Simulation summary

rev-vdW-DF2 run on Mo((CH3)3CN)2(HN(CH3)2)N adsorbed on Mo/N-terminated β-Mo2N(001) (remark: the program warned about an electronic state) finished: shortest bond between an Mo atom of the adsorbate and an Mo atom of the surface = 2.70 angstrom, shortest H–Mo bond length between adsorbate and surface = 2.17 angstrom, shortest N–Mo bond length between adsorbate and surface = 2.05 angstrom, longest carbon-carbon bond length in the adsorbate = 1.54 angstrom, longest Mo-N bond length in the adsorbate = 2.39 angstrom, longest C-N bond length in the adsorbate = 1.48 angstrom
rev-vdW-DF2 run on Mo(PhEt) adsorbed on Mo(110) precovered with 8.0 O per nm², 1.12 nm² cell, PhEt: ethylbenzene finished: shortest bond between an Mo atom of the adsorbate and an Mo atom of the surface = 2.56 angstrom, longest carbon-carbon bond length in the adsorbate = 1.53 angstrom, longest Mo-C bond length in the adsorbate = 2.37 angstrom